Simulation summary

## orthorhombic AlIn<sub>2</sub>Ir<sub>3</sub>Ru<sub>3</sub>Zr<sub>3</sub> [Imm2, #44]
optB86b-vdW results
remark: doubtful: it includes the strain energy of another functional's geometry
ΔE<sub>mix</sub> vs. F-43m ZrRuIrAl and F-43m ZrRuIrIn: 1.028 meV per atom